Simulation summary

Compound  Space group  Theory  Hill shear modulus [GPa]  Aggregate Young's modulus Y (VRH) [GPa]  Maximum zone-centre vibrational frequency of the computational cell [1/cm]  Poisson's ratio ν_H in the Hill approximation  Longitudinal sound velocity v_l (polycrystalline) [km/s]  Polycrystalline transverse sound velocity [km/s]
Y6PSb5  C2/m  PET-OMat-S (machine-learned potential)  34.81  87.60  226.4  0.258  4.338  2.477